{"formula": "SrCuScSe2S", "sg": "No. 63", "case": "Zr_Sc defect", "xc": "HSE06", "remark": "further charges may be stable", "(1+/0) CTL above the VBM [eV]": 1.35, "(1+/0) CTL below the CBM [eV]": 0.27}
{"formula": "HfSiSe(001) surface", "sg": "No. 129", "case": "terminated by Se over Hf", "xc": "r²SCAN", "surface formation energy [J m-2]": 0.08}
{"formula": "Sr3CaIrO6(10-11) surface", "sg": "No. 167", "case": "terminated by O over SrCa, from the bulk band edges", "xc": "r²SCAN", "ionisation energy [eV]": 2.51}
{"formula": "SrAgVO4(010) surface", "sg": "No. 11", "case": "terminated by O over SrAgVO2, from the bulk band edges", "xc": "HSE06", "ionisation energy [eV]": 7.30}
{"formula": "AcH2Br", "sg": "No. 164", "xc": "r²SCAN+rVV10", "formation energy per atom [eV/atom]": -1.28}
{"formula": "ordered Ga0.75Al0.25P", "sg": "No. 215", "case": "Vac_Ga defect", "xc": "r²SCAN with HSE06 band edges", "(3+/1+) CTL above the VBM [eV]": 0.52, "(3+/1+) CTL below the CBM [eV]": 1.77, "(1+/1-) CTL above the VBM [eV]": 0.84, "(1+/1-) CTL below the CBM [eV]": 1.45, "(1-/2-) CTL above the VBM [eV]": 1.09, "(1-/2-) CTL below the CBM [eV]": 1.21}
{"formula": "SnO2", "case": "Sn migration by the vacancy mechanism, rutile, charge -4", "xc": "HSE06", "remark": "In 72 sites r2SCAN's value is 2.70 eV, so it may not be converged with the cell's size; r2SCAN's value in the smaller cell, where this and the later corrections are taken, differs from the larger cell's by 0.26 eV; not checked against measurements", "1NN hop barrier (d = 3.20 Å) [eV]": 2.44}
{"formula": "RbTbSe2(10-14) surface", "sg": "No. 166", "case": "terminated by Se over RbTb, from the bulk band edges", "xc": "r²SCAN+rVV10", "remark": "4f levels left out", "EA [eV]": 2.60}